{"formula": "fcc lithium metal", "case": "(001) surface, 6.5 Å film", "xc": "GGA-PBEsol", "DOS within ~0.2 eV of EF [states/eV per atom]": 0.602}
{"formula": "In2SbBi", "sg": "P21/m", "case": "(010) surface, 7.2 Å film", "xc": "DFT-LDA", "remark": "doubtful: the cells may differ in a second way, such as a distortion that only some of them made, so their differences needn't come from the stated change", "DOS within ~0.2 eV of EF [states/eV per atom]": 0.524}
{"formula": "tetragonal intermetallic SrLaBi", "sg": "I4/mmm", "case": "(100) surface, 4.9 Å film", "xc": "r2SCAN meta-GGA", "DOS within ~0.2 eV of EF [states/eV per atom]": 1.790}
{"formula": "rhombohedral intermetallic NiMn", "sg": "R-3m", "case": "(10-10) surface, 3.5 Å film", "xc": "GGA-PBEsol", "remark": "doubtful", "DOS within ~0.2 eV of EF [states/eV per atom]": 2.190}
{"formula": "TaN", "sg": "P-62m", "case": "(10-10) surface, 15.1 Å film", "xc": "GGA-PBEsol", "DOS within ~0.2 eV of EF [states/eV per atom]": 0.370}
{"formula": "Zr2Ag", "case": "(001) film, about 12 Å thick, with Hf for the outermost Zr", "xc": "WC", "DOS within ~0.2 eV of EF [states/eV per atom]": 1.461}
{"formula": "α-molybdenum disilicide", "case": "(001) surface, 3.9 Å film", "xc": "GGA-PBE", "DOS within ~0.2 eV of EF [states/eV per atom]": 1.259}
{"formula": "tetragonal barium chromium arsenide BaCr2As2", "sg": "I4/mmm", "case": "(101) surface, 3.8 Å film", "xc": "GGA-PBE", "remark": "not the ground state", "DOS within ~0.2 eV of EF [states/eV per atom]": 0.290, "electron spin polarization in an energy window around EF [%]": 72.57, "max. atomic spin moment ms [μ_B]": 3.807}
{"formula": "CuO", "sg": "P42/mmc", "case": "(101) surface, 10.1 Å film", "xc": "vdW-DF-cx", "DOS within ~0.2 eV of EF [states/eV per atom]": 0.602}
{"formula": "ZnPt", "case": "(001) film, about 7 Å thick", "xc": "PW91", "remark": "doubtful", "DOS within ~0.2 eV of EF [states/eV per atom]": 0.366}
{"formula": "orthorhombic intermetallic MoNi3", "sg": "Pmmn", "case": "(100) surface, 8.5 Å film", "xc": "GGA-PBE", "DOS within ~0.2 eV of EF [states/eV per atom]": 0.955}
{"formula": "tetragonal intermetallic RhPb2", "sg": "I4/mcm", "xc": "GGA-PBE", "DOS within ~0.2 eV of EF [states/eV per atom]": 0.571}
{"formula": "orthorhombic zirconium titanium nitride ZrTi2N3", "sg": "Immm", "case": "(001) surface, 4.6 Å film", "xc": "GGA-PBEsol", "DOS within ~0.2 eV of EF [states/eV per atom]": 0.541}
{"formula": "trigonal intermetallic AuCuSn2", "sg": "P-3m1", "case": "(11-20) surface, 6.3 Å film", "xc": "GGA-PBEsol", "DOS within ~0.2 eV of EF [states/eV per atom]": 0.610}
{"formula": "orthorhombic zirconium titanium silicide ZrTiSi2", "sg": "Pmn21", "case": "(100) surface, 5.6 Å film", "xc": "optB88-vdW", "DOS within ~0.2 eV of EF [states/eV per atom]": 0.552}
{"formula": "hexagonal GST124", "sg": "R-3m", "case": "(10-11) surface, 7.5 Å film", "xc": "r2SCAN meta-GGA", "DOS within ~0.2 eV of EF [states/eV per atom]": 0.557}